First-principles data

near-interface N dangling bond with two N-Si back bonds in a nitrided-SiO2/Si(001) stack, 1.9 Å into the amorphous SiO2 from interface 2, total charge 0, reaction: N-H + H′2 → N-H′ + HH′ by HISS (remark: one path at one site in one model; the same calculation in HSE06 missed its lab check) → ETS − EIS 3.81 eV, activation energy of the reverse reaction 3.81 eV, ΔE = E_final − E_initial 0.00 eV
H-loss channel forming TaO2⁻ in DEA to gaseous TaO2H by PBE0-D3(BJ)//ωB97X-D3(BJ) (remark: not checked against measurements) → Eth (thermochemical, 0 K) 0.83 eV
wurtzite-type CoO(0001) surface with a bridging OH coverage of 5.7 nm⁻² (model of the native oxide of Co), reaction BuPO3H2 → O2P(OH)Bu* + H* (by O-H scission; BuPO3H2 = butylphosphonic acid), cell footprint 1.40 nm² by optB88-vdW//r²SCAN+rVV10 (remark: not checked against measurements; this method nearly closes the oxide's gap) → energy change from isolated reactants to adsorbed products, surface annealed -2.76 eV
gaseous BMe2Cl, name: chlorodimethylborane by ωB97M-V//ωB97X-D3(BJ) (remark: the ion is at best metastable) → boron 2p content of the orbital containing the added electron in the relaxed negative ion 48 %, hydrogen 1s content of the orbital containing the added electron in the relaxed negative ion 13 %, boron 2s content of the orbital containing the added electron in the relaxed negative ion 8 %, chlorine 3p content of the orbital containing the added electron in the relaxed negative ion 6 %, fraction of the relaxed anion's excess-electron orbital outside the occupied free-atom shells 22 %, r_rms (added-electron orbital, anion at its optimized geometry) 2.5 Å
rock-salt yttrium bismuthide in Fm-3m, r2SCAN-optimized geometry by HSE06 (remark: without dispersion, so weakly bound layers or chains may lie too far apart) → areal ballistic conductance for transport normal to the (001) plane 0.0843 ×10¹⁵ S/m², areal ballistic conductance for transport normal to the (110) plane 0.0859 ×10¹⁵ S/m², areal ballistic conductance for transport normal to the (111) plane 0.0874 ×10¹⁵ S/m²
anatase TiO2 with 1 La for Ti and 1 F for O in 16 formula units, lowest arrangement found, stress-free, space group Pm by r²SCAN+rVV10 (remark: not checked against measurements) → O contribution to the valence band maximum 0.93, Ti contribution to the valence band maximum 0.05, normalized projection of the CBM onto Ti atoms 0.98
gaseous IrO⁺, quintet, cation of: iridium monoxide by PBE0-D3(BJ)//ωB97X-D3(BJ) (remark: the triplet is spin-contaminated, so the true gap may differ much) → triplet–quintet electronic energy gap, E(triplet) − E(quintet) 0.32 eV
monoclinic Rh2Al9 in P21/c, r2SCAN-optimized geometry with lattice parameters a < b < c by LAK → average Fermi velocity 6.42 ×10⁵ m/s